compound; case; functional; remark; result
fluorinated monoclinic HfO2(-111), with 18.3 F per nm², then modified (O replaced by 2 F: 2.3 per nm²); recoil ejection of HfF from the surface, one trajectory at 0 K in a 1.31 nm² cell, HfF recoiling as a unit along the outward normal with 11.92 eV, having 4 Hf-F and 1 Hf-O bonds to the surface and its Hf 2.01 Å under the highest atom; r²SCAN molecular dynamics; -; "emission angle θ with respect to the surface normal as the HfF3 comes clear 17 °; in-plane COM kinetic energy of the outgoing HfF3 as it escapes the surface 0.11 eV; KE_rot + KE_vib of HfF3 as it clears the surface 0.24 eV; kinetic energy of the substrate when the HfF3 group clears the surface 1.32 eV; greatest atomic displacement in the substrate at the instant the recoiling HfF3 escapes 1.21 Å"
(-111) facet of monoclinic ZrO2, bare before replacement of O by 2 F at 10.5 nm⁻²; recoil ejection of ZrF from the surface, Zr at z_top − 4.33 Å (z_top = highest atom), ZrF kicked as one unit along the outward normal with its shared ligands, bonded to the surface via 3 Zr-O, 4 Zr-F and 1 F-Zr, A = 1.33 nm², T = 0 K, 19.78 eV recoil, single trajectory; r²SCAN molecular dynamics; may be off, as the trajectory didn't conserve energy well; "emission angle θ with respect to the surface normal as the ZrF2O comes clear 30 °; in-plane COM kinetic energy of the outgoing ZrF2O as it escapes the surface 0.50 eV; KE_rot + KE_vib of ZrF2O as it clears the surface 1.75 eV; kinetic energy of the substrate when the ZrF2O group clears the surface 5.02 eV; greatest atomic displacement in the substrate at the instant the recoiling ZrF2O escapes 1.25 Å"
α-quartz SiO2(0001) with 9.7 geminal silanols per nm² after addition of 4.2 HCl per nm²; recoil ejection of Cl from the surface, kick along the outward normal to the Cl atom, which has no covalent bonds to the surface and lies 1.03 Å below the highest atom, 1.44 nm² cell at 0 K, one trajectory after a recoil of 2.07 eV; r²SCAN molecular dynamics; may be off, as the trajectory didn't conserve energy well; "emission angle θ with respect to the surface normal as the HCl comes clear 44 °; in-plane COM kinetic energy of the outgoing HCl as it escapes the surface 0.15 eV; KE_rot + KE_vib of HCl as it clears the surface 0.00 eV; kinetic energy of the substrate when the HCl group clears the surface 0.45 eV; greatest atomic displacement in the substrate at the instant the recoiling HCl escapes 3.93 Å"